formula; space group; system; method; remark; result
double perovskite Ca2GaTaO6; -; -; r²SCAN; -; "mean phonon frequency (Ca) 212 cm-1; mean phonon frequency (Ga) 233 cm-1; mean phonon frequency (Ta) 186 cm-1; mean phonon frequency (O) 434 cm-1"
Ag2AuAlF6; C2/m; -; r²SCAN; -; "highest phonon frequency 666 cm-1; highest longitudinal phonon frequency at gamma 666 cm-1; mean phonon frequency 257 cm-1; Debye temperature of the mean phonon frequency 494 K; widest phonon gap 9 cm-1; zero point energy 47.9 meV/atom"
rhombohedral Sb2TeSe2; R3m; -; r²SCAN + SOC; The undoped crystal's own electrons and holes change the coefficient by 10 μV/K or more up to 10¹⁹ per cm³ at 600 K and up to 10²⁰ at 900 K, and the second set's often at heavier doping and lower temperature too. Those values hang on the gap, and on giving electrons and holes the same relaxation time. r2SCAN usually makes a gap too narrow. HSE06 gives these bands a gap of 0.32 eV; "undoped Seebeck coefficient with scattering by density of states (300 K) -61 μV/K; undoped Seebeck coefficient with scattering by density of states (600 K) -120 μV/K; undoped Seebeck coefficient with scattering by density of states (900 K) -106 μV/K"
spinel Co2SiO4; -; temperature: 600 K; r²SCAN+U; -; "frequency below which heat is carried (50%) 95 cm-1; frequency below which heat is carried (90%) 230 cm-1"